Calculated properties

| Crystal | Space group | System | Functional | Result |
|---|---|---|---|---|
| Bi₂O₂Se | I4/mmm | at a pressure of 7.5 GPa | r2SCAN | calculated band gap 0.97 eV |
| Nb₄W | I4/m | biaxial ε∥ = +0.75%, (001) plane | r2SCAN | density of states within about 0.2 eV of the Fermi level 1.137 states/eV per atom; energy relative to the unstrained cell 1.449 meV/atom; mean in-plane stress, positive in tension 1.598 GPa |